Relaxed structures from a DFT study of NiCl adsorbed on Al/Ni-terminated NiAl(110) precovered with 12.8 Al per nm²

They can include metastable forms and reference structures, such as a clean host or a free molecule. Learned potentials proposed many of the starting structures, and made any amorphous part.

A slab (Al44ClNi33), relaxed in rev-vdW-DF2 with the first 32 atoms held:
78
Lattice="9.9787 0 0 -3.3262 9.408 0 0 0 25" pbc="T T F"
Ni 0 0 6
Al 2.495 0 6
Ni 4.989 0 6
Al 7.484 0 6
Al -0.832 2.352 6
Ni 1.663 2.352 6
Al 4.158 2.352 6
Ni 6.652 2.352 6
Ni -1.663 4.704 6
Al 0.832 4.704 6
Ni 3.326 4.704 6
Al 5.821 4.704 6
Al -2.495 7.056 6
Ni 0 7.056 6
Al 2.495 7.056 6
Ni 4.989 7.056 6
Al 0.832 1.176 8.037
Ni 3.326 1.176 8.037
Al 5.821 1.176 8.037
Ni 8.316 1.176 8.037
Ni 0 3.528 8.037
Al 2.495 3.528 8.037
Ni 4.989 3.528 8.037
Al 7.484 3.528 8.037
Al -0.832 5.88 8.037
Ni 1.663 5.88 8.037
Al 4.158 5.88 8.037
Ni 6.653 5.88 8.037
Ni -1.663 8.232 8.037
Al 0.832 8.232 8.037
Ni 3.326 8.232 8.037
Al 5.821 8.232 8.037
Al 4.163 2.363 10.047
Al 5.812 4.696 10.047
Al -2.485 7.063 10.046
Al -0.835 9.397 10.047
Ni 0.001 -0.001 10.068
Ni 4.997 0.007 10.075
Al 7.49 0.007 10.053
Ni 1.657 2.345 10.076
Al 9.143 2.345 10.053
Ni 6.652 2.352 10.068
Al 0.837 4.71 10.065
Ni 3.325 4.705 10.077
Ni 8.312 4.694 10.075
Al 2.49 7.049 10.065
Ni 0.003 7.054 10.076
Ni 4.994 7.065 10.075
Ni 3.327 1.175 12.021
Ni 6.654 5.88 12.021
Al 0.833 1.152 12.137
Al 5.821 1.199 12.136
Ni 8.317 1.175 12.066
Ni -0.014 3.506 12.066
Al 2.479 3.52 12.122
Al 7.462 3.52 12.136
Ni 4.948 3.557 12.06
Al -0.833 5.861 12.122
Ni 1.664 5.88 12.107
Al 4.161 5.898 12.122
Ni -1.62 8.202 12.056
Al 0.849 8.239 12.122
Al 5.844 8.239 12.137
Ni 3.342 8.253 12.066
Al 2.545 0.119 14.105
Al 4.105 2.23 14.106
Al -0.766 2.449 14.119
Al 0.766 4.607 14.141
Al 5.919 4.794 14.107
Al 7.388 6.97 14.105
Al 2.563 7.151 14.141
Al 4.092 9.312 14.119
Al 3.349 4.689 14.671
Al -0.02 7.069 14.671
Al 6.611 2.38 14.821
Al -3.287 9.383 14.822
Ni 8.313 1.177 15.909
Cl 8.304 1.177 17.992

A slab (Al44ClNi33), relaxed in rev-vdW-DF2 with the first 32 atoms held:
78
Lattice="9.9787 0 0 -3.3262 9.408 0 0 0 25" pbc="T T F"
Ni 0 0 6
Al 2.495 0 6
Ni 4.989 0 6
Al 7.484 0 6
Al -0.832 2.352 6
Ni 1.663 2.352 6
Al 4.158 2.352 6
Ni 6.652 2.352 6
Ni -1.663 4.704 6
Al 0.832 4.704 6
Ni 3.326 4.704 6
Al 5.821 4.704 6
Al -2.495 7.056 6
Ni 0 7.056 6
Al 2.495 7.056 6
Ni 4.989 7.056 6
Al 0.832 1.176 8.037
Ni 3.326 1.176 8.037
Al 5.821 1.176 8.037
Ni 8.316 1.176 8.037
Ni 0 3.528 8.037
Al 2.495 3.528 8.037
Ni 4.989 3.528 8.037
Al 7.484 3.528 8.037
Al -0.832 5.88 8.037
Ni 1.663 5.88 8.037
Al 4.158 5.88 8.037
Ni 6.653 5.88 8.037
Ni -1.663 8.232 8.037
Al 0.832 8.232 8.037
Ni 3.326 8.232 8.037
Al 5.821 8.232 8.037
Al 2.497 0.004 10.046
Al 7.493 0.014 10.038
Al 9.143 2.34 10.044
Al 0.842 4.717 10.038
Al 2.484 7.049 10.044
Al 7.477 7.046 10.035
Ni 4.992 0.018 10.076
Ni 1.679 2.36 10.076
Al 4.17 2.369 10.102
Ni 6.651 2.357 10.079
Ni 3.331 4.704 10.079
Al 5.807 4.685 10.086
Ni 8.305 4.693 10.075
Ni 4.982 7.042 10.076
Ni -0.005 7.056 10.057
Ni -3.325 9.403 10.057
Ni 0.018 3.533 12
Ni -1.679 8.21 11.998
Ni 3.324 8.252 12
Ni 3.295 1.133 12.117
Al 0.815 1.174 12.107
Al 5.813 1.178 12.127
Ni 8.327 1.165 12.059
Al 2.498 3.523 12.127
Al 7.498 3.543 12.129
Al -0.818 5.873 12.12
Ni 1.648 5.888 12.06
Al 4.167 5.899 12.129
Ni 6.669 5.905 12.078
Al 0.835 8.216 12.107
Al 5.809 8.243 12.12
Ni 5.003 3.548 12.244
Al -0.743 2.486 14.092
Al 0.805 4.564 14.113
Al -2.484 7.073 14.099
Al 2.59 7.187 14.092
Al -0.881 9.339 14.065
Al 4.034 9.339 14.113
Al 3.98 2.106 14.167
Al 6.001 4.96 14.23
Al 6.673 2.413 14.544
Al 3.374 4.746 14.543
Al 9.88 0.055 14.747
Al 0.083 6.98 14.746
Ni 4.957 3.487 15.741
Cl 3.801 1.856 16.656

A slab (Al44ClNi33), relaxed in rev-vdW-DF2 with the first 32 atoms held:
78
Lattice="9.9787 0 0 -3.3262 9.408 0 0 0 25" pbc="T T F"
Ni 0 0 6
Al 2.495 0 6
Ni 4.989 0 6
Al 7.484 0 6
Al -0.832 2.352 6
Ni 1.663 2.352 6
Al 4.158 2.352 6
Ni 6.652 2.352 6
Ni -1.663 4.704 6
Al 0.832 4.704 6
Ni 3.326 4.704 6
Al 5.821 4.704 6
Al -2.495 7.056 6
Ni 0 7.056 6
Al 2.495 7.056 6
Ni 4.989 7.056 6
Al 0.832 1.176 8.037
Ni 3.326 1.176 8.037
Al 5.821 1.176 8.037
Ni 8.316 1.176 8.037
Ni 0 3.528 8.037
Al 2.495 3.528 8.037
Ni 4.989 3.528 8.037
Al 7.484 3.528 8.037
Al -0.832 5.88 8.037
Ni 1.663 5.88 8.037
Al 4.158 5.88 8.037
Ni 6.653 5.88 8.037
Ni -1.663 8.232 8.037
Al 0.832 8.232 8.037
Ni 3.326 8.232 8.037
Al 5.821 8.232 8.037
Al 0.844 4.71 10.043
Ni 3.34 4.694 10.047
Al 2.493 7.043 10.043
Ni 5.004 0.001 10.081
Al -0.825 2.336 10.052
Ni 1.682 2.348 10.064
Ni 6.663 2.344 10.08
Al 4.179 2.352 10.052
Ni -1.659 4.69 10.081
Al 5.828 4.684 10.052
Ni 0.013 7.047 10.095
Ni 4.999 7.04 10.064
Al -2.478 7.055 10.074
Ni -3.31 9.396 10.071
Al -0.825 9.393 10.074
Al 4.175 9.407 10.052
Ni 8.389 1.124 12.047
Ni 0.03 3.526 12.028
Ni 3.338 8.205 12.028
Al 0.871 1.18 12.119
Ni 3.358 1.21 12.07
Ni 5.029 3.5 12.09
Al 2.515 3.56 12.087
Ni 6.631 5.838 12.07
Al -0.849 5.857 12.133
Ni 1.619 5.911 12.068
Al 4.134 5.85 12.087
Ni -1.653 8.225 12.132
Al 5.83 8.194 12.119
Al 0.847 8.256 12.133
Al 5.855 1.163 12.151
Al 7.508 3.501 12.151
Al 4.003 2.378 14.122
Al -0.751 2.469 14.108
Al 0.888 4.549 14.102
Al 5.745 4.841 14.122
Al 2.659 7.055 14.102
Al 4.075 9.293 14.108
Al 2.617 0.11 14.154
Al 7.421 6.904 14.154
Al 0.038 7.029 14.617
Al -3.314 9.4 14.621
Al 6.674 2.336 14.688
Al 3.185 4.804 15.32
Ni 5.046 3.488 15.908
Cl 3.735 4.415 17.512
